Compound  Symmetry  Case  Functional  Remark  ΔE_f [eV]
Au3Ag3In2  P2  neutral Ag-on-Au antisite (next to 6 Ag and 6 Au), 32-atom cell, from the pure elements  r2SCAN  -  -0.03
Sc4In2AlN7 (scandium indium aluminum nitride)  R3m  neutral vacant In site (site 2 of 2), 42-atom cell, from the pure elements  SevenNet-l3i5 (machine-learned potential)  -  2.26
ordered SnS1.75Se0.25  Pm  neutral vacant S site (site 7 of 7), 24-atom cell, from the pure elements  PET-OMat-S+D3(BJ) (machine-learned potential)  -  1.73
ordered Ge0.125Si0.875  R3  neutral Si-on-Ge antisite, 32-atom cell, Si-rich  r²SCAN+rVV10  doubtful: it includes the strain energy of another functional's geometry  1.44
gamma-HZr  P4_2/mmc  neutral vacant Zr site, 32-atom cell, Zr-rich  r2SCAN  -  2.91
Li3CrO4 (lithium chromium oxide)  Pmn2_1  neutral vacant O site (site 3 of 3), 32-atom cell, from the pure elements  PBEsol  -  4.68
GaP (gallium phosphide)  -  neutral Ga-on-P antisite, 32-atom cell, P-rich  r²SCAN+D3(BJ)-ATM  doubtful: it includes the strain energy of another functional's geometry  4.07
TiTaC  Imma  neutral C vacancy (next to 2 Ta and 4 Ti), 24-atom cell, from the pure elements  PBEsol  -  2.65
GaAlN2  P3m1  neutral N vacancy (next to 3 Al and 1 Ga), 36-atom cell, from the pure elements  PET-OMat-S (machine-learned potential)  -  4.14
intermetallic RuCuAl4  P4/mmm  neutral Cu-on-Ru antisite, 24-atom cell, from the pure elements  PET-MAD-S 1.6 (machine-learned potential)  -  1.69
SnGe2 (tin germanide)  P-3m1  neutral vacant Sn site, 24-atom cell, Ge-rich  PBEsol  -  2.49
ordered TiSi0.5Ge0.5  C2/m  neutral vacant Ti site, 28-atom cell, from the pure elements  r²SCAN+rVV10  doubtful: it includes the strain energy of another functional's geometry  2.06
GaAlO3 (gallium aluminum oxide)  P1  neutral vacant Al site (4-fold site), 30-atom cell, from the pure elements  PBEsol  -  12.35
CuAu-ordered GaP0.5As0.5  -  neutral O at an interstitial site, 32-atom cell, from the pure elements  MACE-MPA-0 (machine-learned potential)  -  -1.53
Co3NiSi8  Pm-3m  neutral Si-on-Co antisite, 24-atom cell, from the pure elements  PET-OMat-S (machine-learned potential)  -  3.21
Si2CGe  R3m  neutral C vacancy, 28-atom cell, from the pure elements  LDA  doubtful  -2.57